MnIrPd [P4/nmm] by r²SCAN => maximum local moment m$_{max}$ 3.85 μB, magnetic polarization J 0.00 T, magnitude of the spin polarization at the Fermi level 0.00 %, E(lowest non-FM order) − E(FM) -178 meV per magnetic atom
PbFCl-type lead fluoride iodide by HSE => calculated smallest direct gap 2.63 eV, calculated E$_{g}$^SOC 2.21 eV
orthorhombic WOTe$_{7}$Cl$_{5}$ [Pcca, No. 54] by r2SCAN+rVV10 => maximum local moment m$_{max}$ 0.29 μB, magnetic polarization J 0.00 T, E(lowest non-FM order) − E(FM) -2 meV per magnetic atom
orthorhombic SrSm$_{3}$Si$_{4}$ [Cmcm, No. 63] by r²SCAN => mean formation energy of a set of vacancies 1.65 eV
NaDySe2 [R-3m] by HSE (remark: 4f levels left out) => calculated E$_{g}$ 2.61 eV
tetragonal Ba$_{2}$Rh$_{2}$Cu$_{4}$P$_{5}$ (107) surface [I4/mmm, No. 139] by r²SCAN => surface energy 0.76 J/m²
orthorhombic Hf$_{2}$ZrN [Cmmm, No. 65], He$_{i}$ by r²SCAN (remark: in a cell of 12 atoms) => He binding energy (one added atom) -2.76 eV, lattice volume expansion due to a single helium interstitial 5.2 Å3
Lu2CuAl3 [R-3m], (0001) surface by r²SCAN => surface energy 1.65 J/m²
orthorhombic strontium monosilicide [P2$_{1}$2$_{1}$2$_{1}$, No. 19] by r²SCAN => crystal density 3.49 g/cc, E$_{hull}$ (compound itself excluded from the hull) 71 meV atom⁻¹, cohesive energy 3.71 eV per atom; vs lab value: SrSi (CrB type (CaSi isotype), Cmcm): density 3.47 g/cm³ (single crystal, X-ray density)
Zr5Ga3 [P63/mcm] by r²SCAN => maximum local moment m$_{max}$ 0.24 μB, magnetic polarization J 0.09 T, magnitude of the spin polarization at the Fermi level 13 %, E(lowest non-FM order) − E(FM) 5 meV per magnetic atom
monoclinic IrSn$_{2}$Si [P2$_{1}$/c, No. 14] by r²SCAN => magnetization M 0.00 μ_B/atom
monoclinic NaLi$_{5}$MgTe$_{4}$ [P2$_{1}$/m, No. 11] by optB86b-vdW => formation energy per atom -1.02 eV per atom
triclinic La$_{6}$Nb$_{5}$SiO$_{24}$ [P$\bar{1}$, No. 2] by r²SCAN => crystal density 5.68 g/cc, E$_{hull}$ (compound itself excluded from the hull) 43 meV atom⁻¹, cohesive energy 6.92 eV per atom
hexagonal nickel monosilicide [P6$_{3}$/mmc, No. 194], no spin by r²SCAN => formation energy per atom -0.38 eV per atom; vs lab value: NiSi (Pnma): formation enthalpy -20.6 kcal/mol (298 K)
tetragonal YRu$_{2}$Si$_{2}$ [I4/mmm, No. 139] by r²SCAN => shear modulus of elasticity 88 GPa, tensile modulus 223 GPa
tetragonal Lu$_{2}$RuAl [P4/mmm, No. 123] by r2SCAN, Reuss's bound at 300 K => Reuss bulk modulus K$_{R}$ at 300 K (r2SCAN) 91.5 GPa
tetragonal NaYNiGa$_{3}$ [I$\bar{4}$m2, No. 119] by r²SCAN => compression modulus 52 GPa
tetragonal ScHf$_{5}$Pd$_{16}$Si$_{7}$ (100) surface [I4mm, No. 107] by r²SCAN => surface energy 1.72 J/m²
tetragonal HgAl$_{2}$S$_{4}$ [P$\bar{4}$2c, No. 112] by HSE => calculated E$_{g}$ 2.78 eV
BaPbHf2O6 [Fm-3m] by r²SCAN => formation energy per atom -3.21 eV per atom
BaMn3(P2O7)2 [P21/c], (010) surface by r2SCAN+U => E$_{vac}$ − E$_{VBM}$ 6.97 eV
tetragonal Ga$_{16}$BiAs$_{15}$ [P$\bar{4}$m2, No. 115] by r2SCANh => average volume per atom 23.1 Å³ per atom
monoclinic Pd$_{5}$Pb$_{3}$ (31$\bar{3}$) surface [C2/c, No. 15] by r²SCAN => surface energy 0.90 J/m²
monoclinic (CO$_{2}$)$_{2}$(SO$_{3}$) [C2, No. 5], (001)-oriented surface by r2SCAN+rVV10 => E$_{vac}$ − E$_{VBM}$ 7.94 eV
monoclinic NaLi$_{2}$SrCaPN$_{4}$ [P2$_{1}$, No. 4] by r2SCAN+U ΔSCF, scaled to measurement => estimated E$_{abs}$ (Ce³⁺, lowest 4f→5d) 1.97 eV
cubic NiRhAl$_{2}$ (110) surface [Fm$\bar{3}$m, No. 225], no spin by GGA-PBEsol => electron work function 4.89 eV
cubic Re$_{3}$Si$_{4}$Te$_{3}$ [Im$\bar{3}$m, No. 229] by r2SCAN+rVV10 => shear modulus of elasticity 116 GPa, tensile modulus 278 GPa
Y4Te4I [I4/m], compare: mixture by RPBE => V$_{RPBE}$ 33.06 Å³ per atom, RPBE formation energy -1.314 eV per atom
hexagonal AlSbO$_{3}$ [P6$_{3}$22, No. 182] by HSE => calculated smallest direct gap 4.62 eV
Hf3HgC2 [P63/mmc] by r²SCAN => crystal density 13.44 g/cc, E$_{hull}$ (compound itself excluded from the hull) -10 meV atom⁻¹, cohesive energy 6.66 eV per atom, D(E$_{F}$) 0.25 per eV per atom
trigonal Mg$_{2}$Al$_{2}$Te$_{2}$Se$_{3}$ [P$\bar{3}$m1, No. 164] by r2SCAN+rVV10 => compression modulus 34 GPa
rhombohedral Ge$_{4}$As$_{2}$Te$_{7}$ (0001) surface [R$\bar{3}$m, No. 166] by r2SCAN+rVV10 => E$_{vac}$ − E$_{VBM}$ 4.48 eV